Simulation summary

1. Cd2S3Sn2Te (space group P4mm), on the lattice of Pb2Cd2S3Te: r2SCAN mean nearest-neighbour distance 2.600 Å, mean Sn-site bond distance (CN = 6) 3.068 Å
2. MoRhW2 (space group R-3m), on the lattice of W2MoCo: r2SCAN mean nearest-neighbour distance 2.721 Å, mean Rh-site bond distance (CN = 12) 2.722 Å
3. Hf2Ir2Zn (space group P4/mbm), on the lattice of Hf2Co2Zn: r2SCAN mean nearest-neighbour distance 2.529 Å, mean Ir-site bond distance (CN = 9) 2.627 Å
4. Mo3S7SnTe (space group P3m1), +4.5% shear strain between [1-100] and [0001]: r2SCAN+D3(BJ) mean nearest-neighbour distance 2.455 Å, shortest S–neighbor distance in the first coordination shell 2.414 Å, d_max from S to its first coordination shell 2.658 Å
5. PbSe2Sn (space group P4/mmm), on the lattice of PbSnS2: r2SCAN mean nearest-neighbour distance 2.947 Å, mean Se-site bond distance (CN = 6) 2.949 Å
6. Ta2NbVC3 (space group Cm), on the lattice of Ta2HfVC3: r2SCAN mean nearest-neighbour distance 2.128 Å, mean Nb-site bond distance (CN = 4) 2.204 Å
7. Ge2Te3 (space group P1), on the lattice of Sn2Te3: r2SCAN mean nearest-neighbour distance 2.749 Å, mean first-shell distance ⟨R⟩ for the Ge site 3.302 Å
8. Ga6NAs5 (space group P3m1), on the lattice of Ga6NP5: r2SCAN mean nearest-neighbour distance 2.253 Å, mean As-site bond distance (CN = 4) 2.338 Å
9. InLa2Ni2 (space group P4/mbm), +3.6% biaxial strain in the (100) plane, other dimensions held: r2SCAN mean nearest-neighbour distance 2.812 Å, shortest La–neighbor distance in the first coordination shell 3.045 Å, d_max from La to its first coordination shell 3.072 Å
10. δ-GaSe (space group P63mc), +4.5% shear strain between [1-100] and [11-20]: r2SCAN+D3(BJ) mean nearest-neighbour distance 2.436 Å, shortest Se–neighbor distance in the first coordination shell 2.441 Å, d_max from Se to its first coordination shell 2.473 Å
11. Pt6TiY (space group P4/mmm), +1.12% shear strain between [110] and [001]: r2SCAN mean nearest-neighbour distance 2.759 Å, shortest Y–neighbor distance in the first coordination shell 2.838 Å, d_max from Y to its first coordination shell 2.940 Å
12. Al2SeTe (space group P-6m2), on the lattice of Ga2TeSe: r2SCAN+D3(BJ) mean nearest-neighbour distance 2.540 Å, mean Al-site bond distance (CN = 4) 2.557 Å
13. Al7N3Sb2As2 (space group P1), on the lattice of Ga7N3Sb2As2: r2SCAN mean nearest-neighbour distance 2.164 Å, mean first-shell distance ⟨R⟩ for the Al site 2.133 Å
14. La4O8Pt (space group Cmmm), on the lattice of La4NiO8: HSE06 mean nearest-neighbour distance 2.126 Å, mean Pt-site bond distance (CN = 6) 1.977 Å
15. CLu4SSe (space group Imma), on the lattice of Y4CSeS: PBEsol mean nearest-neighbour distance 2.523 Å, mean first-shell distance ⟨R⟩ for the Lu site 2.649 Å
16. InGa3P2Sb2 (space group Cmm2), on the lattice of InAl3P2Sb2: r2SCAN mean nearest-neighbour distance 2.504 Å, mean Ga-site bond distance (CN = 4) 2.536 Å